Li2AgIn (F-43m), (110) surface, 9.2 Å film | DFT (r2SCAN) | average DOS within approximately ±0.2 eV of the Fermi level 0.274 states/eV per atom